With r2SCAN+SOC, we obtain for Rh3ScB2 [P6/mmm, hexagonal] (shear strain of +4.5% between the [0001] and [1-100] directions) a density of states within about 0.2 eV of the Fermi level of 0.392 states/eV per atom, an energy relative to the unstrained cell of 8.955 meV/atom and a shear stress of 5.060 GPa. With HSE06, we obtain for Ag2MoWTa4 [Amm2, orthorhombic] (at the lattice parameters of Ta4WMoRu2) a density of states within about 0.2 eV of the Fermi level of 0.598 states/eV per atom. With rVV10, we obtain for Ta2SiP [P4mm] (on the lattice of W2SiP) a density of states within about 0.2 eV of the Fermi level of 0.462 states/eV per atom and a mean Fermi velocity of 4.317 10⁵ m/s. With rSCAN, we obtain for BaCu2P2 [I4/mmm] a density of states within about 0.2 eV of the Fermi level of 0.489 states/eV per atom. With r2SCAN, we obtain for Sc5Co4Pt [P4/mmm] a density of states within about 0.2 eV of the Fermi level of 0.378 states/eV per atom, a spin polarisation near the Fermi level of 32.28 % and a largest spin moment on one atom of 1.202 μB. With HISS, we obtain for Ga4Zn2YCa [Amm2, orthorhombic] a density of states within about 0.2 eV of the Fermi level of 0.267 states/eV per atom. With r2SCAN, we obtain for PtRuZrSc [F-43m, cubic] (+2% equibiaxial strain in (001)) a density of states within about 0.2 eV of the Fermi level of 0.593 states/eV per atom, a mean Fermi velocity of 5.129 10⁵ m/s and a mean in-plane stress, positive in tension of 1.565 GPa. With r2SCAN+SOC, we obtain for IrPt3Rh4 [R-3m] (at 1.5 GPa) a density of states within about 0.2 eV of the Fermi level of 1.421 states/eV per atom.